DFT-LDA run on ScMgB₄ in Immm, No. 71 finished: density of states within about 0.4 eV of the Fermi energy = 0.200 states/eV per atom
GGA-PBE run on PbTa₂SiGe₄ in P4̄2m, No. 111 finished: average volume per atom = 26.7 Å³ per atom
MACE-MPA-0 (machine-learned potential) run on YLaO₃ in C2/m, No. 12 finished: E_f = -3.60 eV/atom
GGA-PBE run on SnGe2SeTe2 in P3m1, (010) surface, 8.5 Å film finished: EA = 4.03 eV
GGA-PBEsol run on Y₂C, film with its surfaces parallel to the (112̄0) planes, thickness ~7 Å, Ti replacing the outermost Y atoms finished: E_vac − EF = 3.26 eV
DFT-LDA run on NbTaCN in Cm, No. 8 (remark: doubtful: it includes the strain energy of another functional's geometry) finished: E_f = -0.92 eV/atom
GGA-PBEsol run on Au₃In₂CuNi₆ in Pmm2, No. 25 finished: E_f = 0.06 eV/atom
HSE06@PBE run on wurtzite GeC in P6₃mc, No. 186 finished: calculated bandgap = 3.21 eV
GGA-PBEsol run on Sn₂Cd₃Ag₃ in Pmm2, No. 25 finished: E_f = 0.02 eV/atom
r2SCAN+D3(BJ) run on Janus SnSSe, ultrathin sheet, number of layers: 5 (remark: doubtful) finished: EA = 6.12 eV
PBE+D3(BJ) run on ordered In₀.₂₅Ga₀.₇₅Se₀.₆₂₅S₀.₃₇₅ in P3m1, No. 156 finished: E_f = -0.56 eV/atom
GGA-PBE run on BaCaSi4 in C2221, (110) surface, 6.5 Å film (remark: doubtful: it includes the strain energy of another functional's geometry) finished: surface energy = 0.68 J/m2
GGA-PBE run on RuNbBa₂O₆ in Fm3̄m, No. 225, Y atom occupying a Ba lattice site (YBa), 1 of 8 replaced finished: net spin magnetization integrated over the cell = 2.985 μB, largest on-site spin moment = 0.502 μB
GGA-PBE run on ordered Hf₀.₅Zr₀.₅SiO₄ in I4̄, No. 82, neutral vacancy on the Si sublattice (VSi) (site 2 of 2), cell size N_atoms = 60 finished: net spin magnetization integrated over the cell = 4 μB, largest on-site spin moment = 0.635 μB
rSCAN run on Co₃Fe₂ in I4/mmm, No. 139, neutral Fe on the Co site (FeCo) (14-fold site), cell size N_atoms = 25 finished: density of states within about 0.4 eV of the Fermi energy = 0.467 states/eV per atom, spin polarization P close to the Fermi level = -41.81 %, net spin magnetization integrated over the cell = 56.75 μB, largest on-site spin moment = 2.968 μB
vdW-DF run on AlInO₃(112̄0) in R3c, No. 161, d_slab = 10.3 Å finished: valence band maximum below the vacuum level = 6.70 eV
GGA-PBE run on GaScO₃ in C2/m, No. 12 finished: average electron effective mass = 0.45 m₀
r²SCAN run on ordered Zr₀.₇₅Ti₀.₂₅GeSi in C222, No. 21 finished: E_f = -0.49 eV/atom
PBE0@PBE run on Cd5S3Se2 in R3m finished: calculated maximum bandgap in the neighbourhood of the Fermi energy = 2.114 eV, calculated gap between the highest occupied and lowest unoccupied levels = 2.114 eV
HSE06+D3(BJ)-ATM run on W₃Te₅Se, ultrathin sheet (remark: doubtful) finished: EA = 3.19 eV
GGA-PBEsol run on wurtzite AlN in P63mc, (11-20) surface, 7.8 Å film (remark: doubtful: it includes the strain energy of another functional's geometry) finished: surface energy = 2.39 J/m2
GGA-PBE run on ordered Sn₀.₅Ge₀.₅Se₀.₅Te₀.₅(112̄0) in R3m, No. 160, d_slab = 8.5 Å finished: mean nearest-neighbour (NN) spacing = 2.712 Å, vertical distance between the film's topmost and bottommost nuclei = 6.524 Å, shortest nearest-neighbor distance = 2.630 Å
GGA-PBEsol run on Cs₂SBr₃I₃ in R3m, No. 160 finished: average volume per atom = 36.4 Å³ per atom
HSE run on rock-salt PbTe(001) in Fm3̄m, No. 225, d_slab = 19.7 Å finished: calculated bandgap = 1.54 eV [lab value: bulk PbTe (Fm-3m): band gap = 0.31 eV (direct)]